Q: What does r²SCAN give for a slab cut parallel to the (100) plane of CaCo2P2 (thickness t ≈ 8 Å (ordered-cell indices))?
A: The density of states N(E) averaged over approximately E_F ± 0.2 eV is 0.734 states/eV per atom.

Task: estimate the r2SCAN+SOC result for the (0001) surface of Pt2Te in P63/mmc (13.0 Å film).
Answer: density of states N(E) averaged over approximately E_F ± 0.2 eV 0.379 states/eV per atom